First-principles data

| Crystal | Space group | System | Theory | Remark | Result |
|---|---|---|---|---|---|
| Zn2Si | P-3m1 | on the lattice of Zn2Ga | DFT-HSE06 | - | calculated band gap 0.00 eV |
| Li2Nb2Se3Te | P3m1 | - | MACE-MPA-0 (machine-learned potential) | - | shear modulus (Hill average) 46.55 GPa; Young's modulus (Hill average) 114.6 GPa; elastic constant C11 161.3 GPa; elastic constant C12 56.15 GPa; elastic constant C13 33.07 GPa; elastic constant C33 98.96 GPa |
| Zr4Sc2C3 | #12 | - | PET-OMat-S (machine-learned potential) | - | bulk modulus 103 GPa |
| ordered PbHg0.5Zn1.5Te3 | #156 | - | DFT-PBEsol | without LO-TO splitting | top optical phonon 177 cm-1 |
| MgHfN2 | #166 | using the MgTiN2 cell parameters | DFT-HSE06 | - | calculated smallest direct gap 3.002 eV |
| Y2O2BrI | P4mm | - | N12-SX | - | calculated smallest direct gap 4.854 eV |
| Ti6W3NiPd2 | #71 | - | r²SCAN+rVV10 | - | volume 15.0 Å³/atom |
| BeMgSe2 | #115 | - | DFT (LDA) | - | mean electron mass 0.51 m_e |